(V_S + N) near the interface of monolayer MoS2 with an overlying amorphous Al2O3 film, 1.5 Å from interface 1, on the MoS2 monolayer side by HSE06+D3(BJ) (remark: one site in one model; a broken-symmetry spin state; not checked against measurements) → binding energy (positive if bound) relative to a free N atom (charge -1 before and after) 6.45 eV
an O vacancy with added N near the interface of amorphous Al2O3 on amorphous InGa3Zn2O8, 5.2 Å into the amorphous Al2O3 from interface 1 by HSE06 (remark: one site in one model; a lower structure may be missing; includes a wider rearrangement of the stack; not checked against measurements) → binding energy (positive if bound) relative to a free N atom (charge +2 before and after) 2.31 eV
N-decorated O vacancy near the interface of amorphous SiO2 on amorphous InGaZnO4 (interface model 2), in the amorphous InGaZnO4, 6.6 Å away from interface 1 by HISS (remark: one site in one model; a nearby site is lower; a lower state of another sort isn't counted; a lower structure may be missing; the passivant doesn't stay bonded at the defect; includes a wider rearrangement of the stack; an unsure charge correction; not checked against measurements) → binding energy (positive if bound) relative to a free N atom (Fermi level at the VBM of amorphous InGaZnO4) 10.05 eV
N-decorated V_O near the interface of HfO2/SiO2/Si(001), a-SiO2 region, 0.1 Å from interface 1 (top face of Si(001) facing SiO2) by r2SCAN (remark: one site in one model; not checked against measurements) → binding energy (positive if bound) relative to a free N atom (charge 0 before and after) 5.31 eV, binding energy (positive if bound) relative to a free N atom (Fermi level at the VBM of Si) 5.31 eV, binding energy (positive if bound) relative to a free N atom (Fermi level at mid-gap of Si) 5.46 eV, binding energy (positive if bound) relative to a free N atom (Fermi level at the CBM of Si) 5.84 eV